DFT results

- BeTe [P63mc], (11-20) surface: r2SCAN+rVV10 ionization energy 5.62 eV